Computed values

[OFR2] InGaAs2 in Pmm2: volume = 20.7 Å³ per atom
[r2SCAN-L] SnSe3 in P4/nmm (remark: doubtful: it relaxed to a cell whose proportions differ from the given one's by over 8%): volume = 26.5 Å³ per atom
[GGA-PBEsol] Sc5Co in C2/m, monoclinic, -0.5% biaxial strain in the (001) plane: volume = 20.5 Å³ per atom
[TPSS] Ba2CuInO3S in P4/nmm (remark: doubtful: the cell isn't fully relaxed): volume = 17.8 Å³ per atom
[MACE-MPA-0 (machine-learned potential)] RbBr3 (rubidium tribromide) in R-3m, rhombohedral: volume = 53.3 Å³ per atom
[rev-vdW-DF2] Ti4SnS10 in C2/m, monoclinic: volume = 19.9 Å³ per atom
[PET-OMAD-S (machine-learned potential)] Sc5In4Ge in P4/mmm, tetragonal: volume = 20.8 Å³ per atom
[MACE-MPA-0 (machine-learned potential)] Ba2PbScTi2O9 in P-3m1, trigonal: volume = 13.4 Å³ per atom
[HSE06] TaAg in P4/mmm, tetragonal: volume = 17.4 Å³ per atom
[PET-OMat-S (machine-learned potential)] PdTe5 in C2/m, -1% biaxial strain in the (001) plane: volume = 29.2 Å³ per atom
[GGA-PBEsol] Na4Ga3Ge in Pmm2, orthorhombic: volume = 26.0 Å³ per atom
[r²SCAN] Ti3IrN in Pm-3m, cubic: volume = 13.5 Å³ per atom